{"compound": "N adsorbed on clean Si(100)-p(2×2) with tilted dimers, 6.8 atoms/nm²", "system": "removal of one surface atom as Si(g), 1.18 nm² cell", "method": "r²SCAN+rVV10", "remark": "not checked against measurements; a rebuilt layer, which a real surface needn't reach; an upper bound", "ΔE_rem (minimum over sites found, any ligands supplied by the surface) [eV]": 5.11}